ZrSeSBr2 in P-1 by DFT-HSE06 -> calculated minimum direct band gap 2.28 eV, calculated band gap including spin-orbit coupling 2.12 eV
monoclinic Ce1 Cl8 Li2 Pu1 in P2/m, #10 by r²SCAN+U -> magnetization M 0.50 μB per atom
monoclinic Br1 N3 Sr1 in P2$_{1}$/m, #11 by DFT-r2SCAN -> ΔE(VB1–VB2) 0.00 eV
tetragonal Au4 Ca1 La1 Mg2 in P4/mmm, #123 by DFT-r2SCAN -> 5d orbital population per La atom (occupied states) 2.7, occupied La 5d band centre relative to E$_{F}$ -2.70 eV, 4f orbital population per La atom (occupied states) 0.2, occupied La 4f band centre relative to E$_{F}$ -2.62 eV, 5d orbital population per Au atom (occupied states) 9.7, occupied Au 5d band centre relative to E$_{F}$ -4.72 eV
BaNd2S4 in Pnma by DFT-HSE06 (remark: 4f levels left out) -> calculated minimum direct band gap 2.46 eV
orthorhombic Cu1 In1 Y1 in Pmma, #51 by DFT-r2SCAN -> worst-axis resistivity scaling figure of merit ρ$_{0}$ × λ 48.6 ×10⁻¹⁶ Ω m²
monoclinic Bi2 Sb1 Te6 Tl3 in C2/m, #12 by r²SCAN+rVV10 -> mean atoms-in-molecules (AIM) charge on Tl 0.44 e, mean atoms-in-molecules (AIM) charge on Bi 0.82 e, mean atoms-in-molecules (AIM) charge on Sb 0.66 e, mean atoms-in-molecules (AIM) charge on Te -0.60 e
orthorhombic Co1 La1 S3 in Pnma, #62 by DFT-r2SCAN -> 5d orbital population per La atom (occupied states) 1.8, 4f orbital population per La atom (occupied states) 0.2, occupied La 4f band centre relative to the VBM -2.50 eV, 3d orbital population per Co atom (occupied states) 7.6, occupied Co 3d band centre relative to the VBM -2.15 eV, 3p orbital population per S atom (occupied states) 4.5